First-principles data

Calculations on the aqueous oxidation of the Si-As bond of SiH2(OH)-AsH2 (a cluster model of arsenic-doped silicon) by H2O2 with HF (3 further explicit waters, etchant at 1 mol/L, its parts already together, an alternative to the lowest path found, multistep oxidation) with r²SCAN-D4/SMD//B3LYP-D4 (remark: this method missed its lab check) yield a Gibbs free energy barrier at 25 °C (largest rise from the reactants or any preceding minimum) of 43.5 kJ/mol.

Calculations on the reaction of HF with Si(OH)2F–OSiH3 (model compound for SiO2) that cleaves the Si–O linkage in aqueous solution (4 further explicit waters, etchant at 1 mol/L, an alternative to the lowest path found, associative path) with DLPNO-CCSD(T)/CBS//B3LYP-D4 plus ωB97M-V/SMD solvation (remark: this method missed its lab check) yield a Gibbs free energy barrier at 25 °C (largest rise from the reactants or any preceding minimum) of 48.7 kJ/mol.

Calculations on HF2⁻ attack on a WO2(OH)-OWO2OH cluster representing WO3 with W–O bond rupture in aqueous medium (4 further explicit waters, etchant at 1 mol/L, a path on which the metal first binds the new group) with ωB97M-V/C-PCM//B3LYP-D4 (remark: this method missed its lab check; the metal has fewer neighbors than in many solids, so may react far more easily than its film; the metal may hold too few waters; ωB97M-V's barriers on metals are below measured ones; forms with a further bridge, which can be much lower, were left out) yield a Gibbs free energy barrier at 25 °C (largest rise from the reactants or any preceding minimum) of 71.4 kJ/mol and a per-bond log10 TST rate (rate in s⁻¹) for 1 M etchant at T = 25 °C of 0.3.

Calculations on the aqueous oxidation of the Si-Si bond of SiF3-Si(SiH3)(GeH3)2 (a cluster model of SiGe) by peracetic acid (3 further explicit waters, etchant at 1 mol/L, multistep oxidation) with ωB97M-V/SMD//B3LYP-D4 (remark: this method missed its lab check) yield a Gibbs free energy barrier at 25 °C (largest rise from the reactants or any preceding minimum) of 41.5 kJ/mol, a per-bond log10 TST rate (rate in s⁻¹) for 1 M etchant at T = 25 °C of 5.5 and a log_10 of the per-bond second-order Eyring rate constant (M⁻¹ s⁻¹) at 25 °C in the dilute limit of 5.5.

Calculations on aqueous Si-N scission with F⁻ as the etching species (SiF3-N(CH3)SiH3 cluster for SiCN) (3 further explicit waters, etchant at 1 mol/L, associative path) with r²SCAN-D4/SMD//B3LYP-D4 (remark: this method missed its lab check; ωB97M-V's Si-N barriers are far below those from measured etch rates) yield a Gibbs free energy barrier at 25 °C (largest rise from the reactants or any preceding minimum) of 33.2 kJ/mol and a per-bond log10 TST rate (rate in s⁻¹) for 1 M etchant at T = 25 °C of 7.0.

Calculations on the aqueous cleavage of the Si-B bond of SiH2(OH)-BH3⁻ (a cluster model of boron-doped silicon) by HF2⁻ with NH4⁺ (3 further explicit waters, etchant at 1 mol/L, its parts already together, direct path with no adduct) with r²SCAN-D4/SMD//B3LYP-D4 (remark: this method missed its lab check) yield a Gibbs free energy barrier at 25 °C (largest rise from the reactants or any preceding minimum) of 74.5 kJ/mol and a log10 k (Eyring, per bond, k in s⁻¹, 25 °C, 1 M preassociated etchant) of -0.3.

Calculations on NH3-mediated hydrolytic cleavage of the Si–H bond of SiF3-H in water (3 further explicit waters, etchant at 1 mol/L, associative path) with DLPNO-CCSD(T)/CBS//B3LYP-D4 plus ωB97M-V/SMD solvation (remark: this method missed its lab check) yield a Gibbs free energy barrier at 25 °C (largest rise from the reactants or any preceding minimum) of 103.5 kJ/mol and a per-bond log10 TST rate (rate in s⁻¹) for 1 M etchant at T = 25 °C of -5.3.

Calculations on HF2⁻/NH4⁺ attack on the Si–N bond of Si(OSiH3)(NH2)2–NHSiH3 (SiON cluster model) in water (3 further explicit waters, etchant at 1 mol/L, its parts already together, associative path) with LC-ωPBE-D3(BJ)/SMD//B3LYP-D4 (remark: this method missed its lab check; probably overstates the barrier, as another protonated group would leave first; another path, with a much lower barrier, may be taken instead; ωB97M-V's Si-N barriers are far below those from measured etch rates) yield a Gibbs free energy barrier at 25 °C (largest rise from the reactants or any preceding minimum) of 63.2 kJ/mol and a log10 k (Eyring, per bond, k in s⁻¹, 25 °C, 1 M preassociated etchant) of 1.7.

With r²SCAN-D4/SMD//B3LYP-D4, we obtain for the reaction of H3PO4 with MoO2(OH)–OMoO2OH (model compound for MoO3) that cleaves the Mo–O linkage in aqueous solution (3 further explicit waters, etchant at 1 mol/L, a path on which the metal first binds the new group) (remark: this method missed its lab check; the metal has fewer neighbors than in many solids, so may react far more easily than its film; the metal may hold too few waters; ωB97M-V's barriers on metals are below measured ones; forms with a further bridge, which can be much lower, were left out) a Gibbs free energy barrier at 25 °C (largest rise from the reactants or any preceding minimum) of 31.3 kJ/mol and a per-bond log10 TST rate (rate in s⁻¹) for 1 M etchant at T = 25 °C of 7.3.

With r²SCAN-D4/SMD//B3LYP-D4, we obtain for Si-C cleavage by HF(aq) in Si(OH)3-CH2SiH3 (cluster model for SiC or SiCO) (6 further explicit waters, etchant at 1 mol/L, an alternative to the lowest path found, associative path) (remark: this method missed its lab check) a Gibbs free energy barrier at 25 °C (largest rise from the reactants or any preceding minimum) of 158.2 kJ/mol.

Calculations on the Ge(OH)F2-SiH3 + HO2⁻ reaction in aqueous solution (Ge–Si bond oxidation, SiGe cluster model) (3 further explicit waters, etchant at 1 mol/L, an alternative to the lowest path found, multistep oxidation) with LC-ωPBE-D3(BJ)/SMD//B3LYP-D4 (remark: this method missed its lab check; rough, as a constrained structure stands in for a saddle; ωB97M-V's barriers for Ge and SiGe are far above those from measured etch rates) yield a Gibbs free energy barrier at 25 °C (largest rise from the reactants or any preceding minimum) of 108.2 kJ/mol.

With ωB97M-V/SMD//B3LYP-D4, we obtain for the aqueous cleavage of the Ge-Ge bond of Ge(GeH3)(OH)2-GeH3 (a cluster model of germanium) by HF2⁻ (2 further explicit waters, etchant at 1 mol/L, direct path with no adduct) (remark: this method missed its lab check; ωB97M-V's barriers for Ge and SiGe are far above those from measured etch rates) a Gibbs free energy barrier at 25 °C (largest rise from the reactants or any preceding minimum) of 124.8 kJ/mol, a per-bond log10 TST rate (rate in s⁻¹) for 1 M etchant at T = 25 °C of -9.1 and a log_10 of the per-bond second-order Eyring rate constant (M⁻¹ s⁻¹) at 25 °C in the dilute limit of -9.1.